First-principles data

When KBaHf2O6 (Fm-3m) is calculated with PBEsol+SOC, the density of states within about 0.2 eV of the Fermi level is 0.604 states/eV per atom.